Simulation summary

underdense amorphous InGaZnO4 of density 5.53 g/cm³, O atom (bonded to 3 In; 2.77 Å from the defect) at an O vacancy holding two H (charge +2; as one H on metal and a hydroxyl; the missing O was bonded to 1 In, 1 Ga and 1 Zn; nearest metals Zn at 1.9 Å, In at 2.1 Å, Ga at 2.7 Å, Zn at 3.4 Å and Zn at 3.4 Å) by r2SCAN (remark: such values missed their lab check; a learned potential made the glass) -> ¹⁷O quadrupole coupling constant (C_Q) 4.38 MHz, electric field gradient asymmetry parameter 0.52
glassy In2O3, O atom (bonded to 4 In; 3.58 Å from the defect) at an O vacancy holding one H (charge +1; as H on metal; the missing O was bonded to 3 In; nearest metals In at 2.3 Å, In at 2.7 Å, In at 2.8 Å, In at 2.8 Å and In at 3.6 Å) by HSE06 on r2SCAN geometries (remark: such values missed their lab check; a learned potential made the glass) -> ¹⁷O quadrupole coupling constant (C_Q) -2.18 MHz
amorphous In-Ga-Zn-O (In:Ga:Zn = 1:3:6), O atom (bonded to 1 Ga and 3 Zn; 3.78 Å from the defect) at interstitial H (charge -1; as H on metal; nearest metals Ga at 1.6 Å, Zn at 2.1 Å, In at 2.7 Å, Zn at 3.2 Å and Ga at 3.3 Å) by HSE06 on r2SCAN geometries (remark: such values missed their lab check; a learned potential made the glass; usually not the lowest form at this charge; includes a lasting rearrangement of the glass) -> ¹⁷O quadrupole coupling constant (C_Q) 3.62 MHz
amorphous In-Ga oxide (In:Ga = 1:1), O atom (bonded to 2 In and 1 Ga at 1.87 to 2.11 Å), defect-free, quenched sample 4 by r2SCAN (remark: such values missed their lab check; a learned potential made the glass) -> ¹⁷O quadrupole coupling constant (C_Q) 6.43 MHz, electric field gradient asymmetry parameter 0.32
amorphous In-Ga-Zn-O (In:Ga:Zn = 1:1:4), O atom (bonded to 1 In and 3 Zn at 1.97 to 2.19 Å) (the lower in coupling of 2 such), defect-free, melt-quenched sample 2 by r2SCAN (remark: such values missed their lab check; a learned potential made the glass) -> ¹⁷O quadrupole coupling constant (C_Q) -2.70 MHz, electric field gradient asymmetry parameter 0.50
amorphous In-Ga-O with In:Ga = 1:2, O atom (bonded to 4 Ga at 1.89 to 2.29 Å), defect-free, melt-quenched sample 1 by HSE06 on r2SCAN geometries (remark: such values missed their lab check; a learned potential made the glass) -> ¹⁷O quadrupole coupling constant (C_Q) 3.14 MHz
amorphous In-Ga-Zn-O (In:Ga:Zn = 3:1:1), O atom (bonded to 3 In and 1 Zn; 2.78 Å from the defect) at interstitial H (charge -1; as H on metal; nearest metals In at 1.9 Å, In at 2.0 Å, In at 2.7 Å, Zn at 2.9 Å and In at 3.2 Å) by HSE06 on r2SCAN geometries (remark: such values missed their lab check; a learned potential made the glass; usually not the lowest form at this charge; includes a lasting rearrangement of the glass) -> ¹⁷O quadrupole coupling constant (C_Q) -1.03 MHz
amorphous In-Ga-Zn-O (In:Ga:Zn = 2:2:1), O atom (bonded to 3 In and 1 Zn; 2.77 Å from the defect) at interstitial H (charge -1; as H on metal; nearest metals Zn at 1.6 Å, In at 2.0 Å, In at 3.3 Å, Ga at 3.4 Å and In at 3.6 Å) by HSE06 on r2SCAN geometries (remark: such values missed their lab check; a learned potential made the glass; usually not the lowest form at this charge; includes a lasting rearrangement of the glass) -> ¹⁷O quadrupole coupling constant (C_Q) -3.25 MHz
amorphous In-Zn oxide (In:Zn = 1:1), O atom (bonded to 1 In and 3 Zn; 3.09 Å from the defect) at an O vacancy holding one H (charge +1; as H on metal; the missing O was bonded to 4 In; nearest metals In at 2.1 Å, In at 2.2 Å, In at 2.2 Å, In at 2.4 Å and Zn at 3.5 Å) by HSE06 on r2SCAN geometries (remark: such values missed their lab check; a learned potential made the glass) -> ¹⁷O quadrupole coupling constant (C_Q) -1.30 MHz
amorphous In-Ga-Zn-O (In:Ga:Zn = 1:3:2), O atom (bonded to 1 In and 2 Ga; 3.10 Å from the defect) at an O vacancy holding one H (charge +1; as H on metal; the missing O was bonded to 1 In and 2 Ga; nearest metals Ga at 1.9 Å, Ga at 1.9 Å, In at 2.7 Å, Zn at 3.4 Å and In at 3.5 Å) by HSE06 on r2SCAN geometries (remark: such values missed their lab check; a learned potential made the glass) -> ¹⁷O quadrupole coupling constant (C_Q) 6.34 MHz
amorphous In-Ga-Zn oxide (In:Ga:Zn = 10:1:1), O atom (bonded to 4 In at 2.12 to 2.37 Å), defect-free, quenched sample 1 by LAK on r2SCAN geometries (remark: such values missed their lab check; a learned potential made the glass) -> ¹⁷O quadrupole coupling constant (C_Q) 2.44 MHz
amorphous In-Ga-Zn-O (In:Ga:Zn = 2:1:1), O atom (bonded to 3 In and 1 Zn; 3.13 Å from the defect) at interstitial H (charge -1; as a hydroxyl; nearest metals Ga at 2.4 Å, Zn at 2.5 Å, In at 2.6 Å, Zn at 2.7 Å and Ga at 3.1 Å) by HSE06 on r2SCAN geometries (remark: such values missed their lab check; a learned potential made the glass; metals trap two of the electrons, and in HSE06 such forms are almost never as stable as charge +1; includes a lasting rearrangement of the glass) -> ¹⁷O quadrupole coupling constant (C_Q) -1.97 MHz
amorphous In-Ga-Zn-O (In:Ga:Zn = 4:1:1), O atom (bonded to 1 In and 2 Ga; 3.12 Å from the defect) at interstitial H (charge +1; as a hydroxyl; nearest metals Ga at 2.5 Å, In at 2.5 Å, In at 2.5 Å, Zn at 2.7 Å and In at 3.3 Å) by HSE06 on r2SCAN geometries (remark: such values missed their lab check; a learned potential made the glass; the sign means little, as η is near 1) -> ¹⁷O quadrupole coupling constant (C_Q) 4.59 MHz
amorphous In-Ga-Zn oxide (In:Ga:Zn = 4:2:3), O atom (bonded to 2 Ga and 2 Zn; 3.75 Å from the defect) at interstitial H (charge -1; as a hydroxyl; nearest metals In at 2.6 Å, In at 2.7 Å, In at 2.8 Å, In at 2.8 Å and Zn at 3.1 Å) by HSE06 on r2SCAN geometries (remark: such values missed their lab check; a learned potential made the glass; it may ionize in a larger cell; metals trap two of the electrons, and in HSE06 such forms are almost never as stable as charge +1; includes a lasting rearrangement of the glass) -> ¹⁷O quadrupole coupling constant (C_Q) -2.53 MHz
amorphous In-Zn-O with In:Zn = 1:3, O atom (bonded to 3 Zn; 3.74 Å from the defect) at an O vacancy (charge +2; the missing O was bonded to 1 In and 3 Zn; nearest metals Zn at 1.9 Å, In at 2.6 Å, Zn at 2.7 Å, Zn at 2.7 Å and Zn at 3.1 Å) by r2SCAN (remark: such values missed their lab check; a learned potential made the glass) -> ¹⁷O quadrupole coupling constant (C_Q) 3.87 MHz, electric field gradient asymmetry parameter 0.44
amorphous In-Ga-O with In:Ga = 3:1, O atom (bonded to 3 In at 2.03 to 2.07 Å), defect-free, melt-quenched sample 3 by r2SCAN (remark: such values missed their lab check; a learned potential made the glass) -> ¹⁷O quadrupole coupling constant (C_Q) 5.74 MHz, electric field gradient asymmetry parameter 0.22